rev-vdW-DF2 predicts that CH3CHI(ads) on Ru(0001) at a preadsorbed dmpd coverage of 1.3 nm⁻² (1.59 nm² cell, dmpd: 2,4-dimethylpentadienyl) (remark: this method missed its lab check on clean surfaces; the clean surface's cell may differ in width) has a change in adsorption energy from the clean surface (positive if weaker) of -1.37 eV.
optB88-vdW//rev-vdW-DF2 gives MoO2(acac)2 adsorbed on Mo(321) precovered with 1.2 acac per nm² (1.67 nm² cell, acac: acetylacetonate) (remark: the same calculation in rev-vdW-DF2 missed its lab check on clean surfaces; an adsorbed state may be short-lived) a change in adsorption energy from the clean surface (positive if weaker) of 0.86 eV.
RPBE//rev-vdW-DF2 predicts that NiCp(NO) adsorbed on Ni-terminated δ-Ni2Si(100) (axes b < a < c) precovered with 5.7 CH3 per nm² (surface cell area 1.05 nm²) (remark: the same calculation in rev-vdW-DF2 missed its lab check on clean surfaces; the layer rearranges into a higher form than its reference, and a lower one may exist; an adsorbate's ring lies on the surface, and has nearly left its metal; it binds differently on the clean surface) has a change in adsorption energy from the clean surface (positive if weaker) of 1.77 eV.
r2SCAN+rVV10//rev-vdW-DF2 gives HI* on Si-terminated RhSi(011) (MnP prototype, b < a < c) at a preadsorbed I coverage of 8.8 nm⁻² (surface cell area 1.58 nm²) (remark: the same calculation in rev-vdW-DF2 missed its lab check on clean surfaces; an adsorbed state may be short-lived; it binds differently on the clean surface) a change in adsorption energy from the clean surface (positive if weaker) of 0.16 eV.
rev-vdW-DF2 predicts that MoO2Cl2 on N(CH3)2-precovered (4.0 nm⁻²) Si-terminated tetragonal MoSi2(112) (surface cell area 1.24 nm²) (remark: this method missed its lab check on clean surfaces; the surface itself rearranges; it may split as it lands; an adsorbed state may be short-lived) has a change in adsorption energy from the clean surface (positive if weaker) of 0.31 eV.
optB88-vdW//rev-vdW-DF2 gives NH-precovered Rh(111) (5.7 NH per nm²) with adsorbed RhH(PF3)4 (surface cell area 1.57 nm²) (remark: the same calculation in rev-vdW-DF2 missed its lab check on clean surfaces; an adsorbed state may be short-lived; it binds differently on the clean surface) a change in adsorption energy from the clean surface (positive if weaker) of 0.18 eV.
rev-vdW-DF2 gives OH adsorbed on Ir(111) precovered with 1.9 hfac per nm² (1.61 nm² cell, hfac: hexafluoroacetylacetonate) (remark: this method missed its lab check on clean surfaces; the layer rearranges into a higher form than its reference, and a lower one may exist; the clean surface's cell may differ in width) a change in adsorption energy from the clean surface (positive if weaker) of -0.07 eV.
rev-vdW-DF2 predicts that MoO2Br(ads) on Mo3Si(110) with Si termination and a precoverage of 17.7 Si/nm² (surface cell area 1.35 nm²) (remark: this method missed its lab check on clean surfaces; the surface itself rearranges; the search may have missed a lower arrangement of the layer; the clean surface was searched harder than the layer) has a change in adsorption energy from the clean surface (positive if weaker) of 0.63 eV.
optB88-vdW//rev-vdW-DF2 predicts that SiH2I2 on Si-terminated NbSi2(10-12) with 7.8 preadsorbed CH3O per nm² (surface cell area 1.53 nm²) (remark: the same calculation in rev-vdW-DF2 missed its lab check on clean surfaces; the surface itself rearranges; it may split as it lands; an adsorbate has partly split; an adsorbed state may be short-lived; it binds differently on the clean surface) has a change in adsorption energy from the clean surface (positive if weaker) of 0.97 eV.
optB88-vdW//rev-vdW-DF2 predicts that AlCl3 adsorbed on Al/Ni-terminated NiAl(110) precovered with 1.2 iPr-amd per nm² (1.64 nm² cell, iPr-amd: N,N'-diisopropylacetamidinate) (remark: the same calculation in rev-vdW-DF2 missed its lab check on clean surfaces; the clean surface's cell may differ in width) has a change in adsorption energy from the clean surface (positive if weaker) of 0.12 eV.
rev-vdW-DF2 predicts that Al(C2H5)3 adsorbed on Al-terminated θ-CuAl2(001) precovered with 2.2 hfac per nm² (1.83 nm² cell, hfac: hexafluoroacetylacetonate) (remark: this method missed its lab check on clean surfaces; the layer rearranges into a lower form than its reference; the search may have missed a lower arrangement of the layer; the clean surface's cell may differ in width; it binds differently on the clean surface) has a change in adsorption energy from the clean surface (positive if weaker) of 0.53 eV.
RPBE//rev-vdW-DF2 predicts that SiH2Cl2/IrSi(011) (b < a < c setting, Si-terminated) with 10.2 F/nm² preadsorbed (surface cell area 1.57 nm²) (remark: the same calculation in rev-vdW-DF2 missed its lab check on clean surfaces; the surface itself rearranges; the layer rearranges into a lower form than its reference; an adsorbed state may be short-lived; it may split as it lands; the layer has a lower arrangement that the search missed; the search may have missed a lower arrangement of the layer; may include a further rebuilding of the surface; it binds differently on the clean surface) has a change in adsorption energy from the clean surface (positive if weaker) of 0.69 eV.
RPBE//rev-vdW-DF2 predicts that AlCl3 adsorbed on Al-terminated RuAl(100) precovered with 1.9 chd per nm² (1.61 nm² cell, chd: 1,3-cyclohexadiene) (remark: the same calculation in rev-vdW-DF2 missed its lab check on clean surfaces; the clean surface's cell may differ in width) has a change in adsorption energy from the clean surface (positive if weaker) of 0.27 eV.